DFT results

Al₃Sc [Pm3̄m], point defect Fᵢ, additional low-lying site, F in 2-fold Al coordination, offset by 1.48 Å from the nearest unrelaxed Al position by PBEsol on rescaled r2SCAN geometries (remark: not checked against measurements) → relative energy (above r2SCAN's most stable site, which has F next to 3 Al and 1 Sc; without zero-point energy) 0.15 eV
Ru [P63/mmc], interstitial F by RPBE (remark: not checked against measurements) → formation energy relative to that of F's most stable site 1.40 eV
gas-phase EI fragmentation SiH₃(NC₄H₈) + e⁻ → [SiH₂(NC₄H₈)]⁺ + H + 2e⁻, ligand: pyrrolidino by CCSD(T)//ωB97X-D3(BJ) (remark: not checked against measurements) → thermochemical threshold energy at 0 K 9.89 eV
WC [P6̄m2], self-supporting film (orientation (101̄0), thickness 0.76 nm), thickness: 6 atomic layers, surfaces: nonequivalent, top termination: C by PBEsol on rescaled r2SCAN geometries (remark: not checked against measurements) → excess energy over the bulk crystal (0 K) 0.688 eV/atom, excess energy per nominal surface area (0 K) 4.03 J/m²
gas-phase reaction B(NEtMe)3 + NH3 → B(NH2)(NEtMe)2 + HNEtMe by CCSD(T)//PBE0-D3(BJ) (remark: not checked against measurements; the barrier from the reactants' complex may be much higher) → activation enthalpy at 298 K (one step, from separated reactants) 119.5 kJ/mol
CsRu2As2 [I4/mmm], r2SCAN structure by r2SCAN + Boltzmann transport with a constant mean free path (remark: not checked against measurements) → transverse orbital magnetoresistance Δρ/ρ (averaged over three axes, with field times mean free path at 100 T nm) 1.3 %, transverse orbital magnetoresistance Δρ/ρ (averaged over three axes, with field times mean free path at 1000 T nm) 26 %, longitudinal orbital magnetoresistance Δρ/ρ (averaged over three axes, with field times mean free path at 100 T nm) 0.22 %, longitudinal orbital magnetoresistance Δρ/ρ (averaged over three axes, with field times mean free path at 1000 T nm) 2.2 %
amorphous In-Ga-Zn oxide (In:Ga:Zn = 2:1:2), O atom (bonded to 2 In and 1 Ga; to 2 In, 1 Ga and 1 Zn without the defect; 3.73 Å from the defect) at interstitial H (charge -1; as H on metal; nearest metals Zn at 1.8 Å, In at 1.8 Å, Zn at 3.0 Å, Ga at 3.0 Å and In at 3.0 Å) by HSE06 on r2SCAN geometries (remark: such values missed their lab check; a learned potential made the glass; usually not the lowest form at this charge; includes a lasting rearrangement of the glass) → quadrupole coupling C_Q of ¹⁷O -4.19 MHz
gaseous Si(tBu)F, name: (tert-butyl)fluorosilicon by ωB97M-V//ωB97X-D3(BJ) (remark: not checked against measurements) → adiabatic electron affinity 0.46 eV
fluorine incorporated in place of oxygen in an amorphous In-Ga-O network (In-to-Ga ratio of 1 to 1), O site, d(O–Ga) = 1.84, 1.86 Å and d(O–In) = 2.08 Å in the pristine structure, EF = E_CBM, chemical potentials from ½F₂ and ½O₂ by HSE06 (relaxed in HSE06) (remark: a learned potential made the glass; not checked against measurements; one site in one model) → formation energy (charge +1) -0.78 eV
the gas-phase reaction HfCpCl3 + Si(OCH3)(OSiH3)3 → Hf(CH3O)CpCl2 + SiCl(OSiH3)3, second reactant: a molecular model of a methoxy group; surface modeled: silica by transition-state theory with Eckart tunneling on r2SCAN-D4//ωB97X-D3(BJ) (remark: not checked against measurements; another of the model's groups binds in the highest saddle, which may lie too low) → log10 of the rate constant in cm³ molecule⁻¹ s⁻¹ (100 °C, high-pressure limit) -27.0, log10 of the rate constant in cm³ molecule⁻¹ s⁻¹ (200 °C, high-pressure limit) -25.3, log10 of the rate constant in cm³ molecule⁻¹ s⁻¹ (300 °C, high-pressure limit) -24.1, log10 of the rate constant in cm³ molecule⁻¹ s⁻¹ (400 °C, high-pressure limit) -23.2
Σ73 (830)[001] symmetric tilt grain boundary in fcc Cu by LAK + Landauer transport (remark: the same calculation in r2SCAN missed its lab check) → specific resistance 0.158 fΩ m², mean electron reflection probability 15.4 %, Landauer conductance per area 0.9693 ×10¹⁵ S/m²
the gas-phase protolysis WH2Cp2 + N2H4 → WH2(NH2NH)Cp + CpH by PBE0-D3(BJ)//ωB97X-D3(BJ) (remark: the same calculation in ωB97M-V missed its lab check on transition metals' reaction enthalpies) → reaction enthalpy at 298 K 137.7 kJ/mol
WSi₂ [I4/mmm], freestanding [110]-oriented nanowire, 1.26 nm in diameter,, 42 atoms per unit cell, composition W₁₄Si₂₈ by r²SCAN (remark: not checked against measurements; magnetic here, unlike the bulk, perhaps spuriously) → excess energy over the bulk crystal (0 K) 0.682 eV/atom, excess energy per nominal surface area (0 K) 2.56 J/m²
Pd–Pb pair (neutral atoms, isolated), zero of energy at infinitely separated atoms, lowest electronic state obtained by scalar-relativistic ωB97M-V (remark: not checked against measurements) → interaction energy (0.9 Å apart) 500.2 eV, interaction energy (1 Å apart) 318.9 eV, interaction energy (1.1 Å apart) 206.7 eV
dissociation of an isolated RhCl(CO) molecule into Rh(CO) and Cl⁻ upon capture of a free electron by B2GP-PLYP-D3(BJ)//ωB97X-D3(BJ) (remark: not checked against measurements; a ground state's spin is unsure) → thermochemical threshold energy at 0 K -0.36 eV
Mo(110)/a-SiO₂/Mo(110) stack with 1.8 additional O atoms per nm² by HSE06 (remark: one small model of the interface) → number of Bader electrons gained by the electrode per interface area -4.63 per nm²
m-HfO₂ (1̄11) slab in vacuum (P21/c, 5 cation layers), adsorbate density 4 H₂O/44 Å² on each face by r2SCAN+rVV10 (remark: not checked against measurements; some molecules are loosely bound and turn easily; sensitive to the arrangement of H) → mean bond length of O bound to 3 cations (at the face with the lower vacuum level) 2.11 Å, mean Bader charge of O bound to 3 cations (at the face with the lower vacuum level) -1.32 e, mean bond length of O bound to 4 cations (at the face with the lower vacuum level) 2.18 Å, mean Bader charge of O bound to 4 cations (at the face with the lower vacuum level) -1.35 e, mean bond length of OH bound to 1 cation (at the face with the lower vacuum level) 2.15 Å, mean Bader charge of OH bound to 1 cation (at the face with the lower vacuum level) -0.68 e
amorphous SiO2 with 4.1 OH per nm², tricarbonyl(trimethylenemethane)ruthenium adsorbed on a full inhibitor layer of 2,2,6,6-tetramethyl-3,5-heptanedione (enol) (bound by Hthd + OH* → C11H19O2* + H2O; 1.4 per nm²), 1.45 nm² cell by rev-vdW-DF2//r2SCAN+rVV10 (remark: not checked against measurements; one patch of a glass that a learned potential made; the reference layer relaxed to a lower form; the slab has a lower form) → molecular adsorption energy (negative if bound) -0.50 eV
amorphous InGaZnO₄ with a low mass density of 4.75 g cm⁻³, O atom (bonded to 2 In, 1 Ga and 1 Zn; 3.97 Å from the defect) at interstitial H (charge -1; as a hydroxyl; nearest metals Ga at 2.5 Å, Zn at 2.5 Å, Ga at 2.9 Å, Zn at 2.9 Å and Zn at 3.2 Å) by LAK on r2SCAN geometries (remark: such values missed their lab check; a learned potential made the glass; metals trap two of the electrons, and in HSE06 such forms are almost never as stable as charge +1; includes a lasting rearrangement of the glass) → quadrupole coupling C_Q of ¹⁷O 3.52 MHz
TaAl₃ [I4/mmm], D022 structure, in tension along [001], other stresses relaxed by r²SCAN → stiffness of the softest long-wavelength acoustic wave (at 12.5% tensile strain) 43.7 GPa, stiffness of the softest long-wavelength acoustic wave (at 15% tensile strain) 35.6 GPa
reaction Mo(PhEt)* → Mo* + PhEt* on Mo(110) precovered with 8.0 O per nm², 1.12 nm² cell, PhEt: ethylbenzene by rev-vdW-DF2 (remark: this method missed its lab check on clean surfaces' barriers; the clean surface was searched harder than the layer; only an estimate, as no saddle converged; it binds differently on the clean surface) → energy of the transition state less that on the clean surface, both relative to the gas 2.58 eV
Ne–Al pair (neutral atoms, isolated), state: lowest found, ratio: interaction energy / unscreened nuclear repulsion energy by scalar-relativistic r2SCAN (remark: not checked against measurements; the basis may hold a barely bound electron too tightly) → screening function (0.125 Å apart) 0.459
4H-SiC, point defect In_Si, 4H polytype, charge 0, spin 1/2, on the hexagonal site of Si, about C1 symmetry, nucleus: Si with 4 C at 1.85 to 1.89 Å, 1.85 Å from the atom with the most spin by PBEsol on HSE06 geometries (remark: the isotropic part lacks core polarization) → isotropic ²⁹Si hyperfine coupling a 9.63 MHz, axial ²⁹Si hyperfine coupling b (A∥ = a + 2b) 0.23 MHz
clean (111) surface of rhodium, surface Rh atom (bonded to 9 Rh, and to Ta of the adsorbate; 0.2 Å above the adsorbate-free surface's top heavy atom) beside reacted Ta(NMe2)5 (split into C8H24N4Ta (on Rh) and C2H6N (on Rh)), coverage = 1.01/nm2 by r2SCAN on r2SCAN+rVV10 geometries (remark: other products may be lower) → Bader charge of Rh (ground state) -0.38 e, Bader charge of Rh (with the core hole, counting its charge) -0.44 e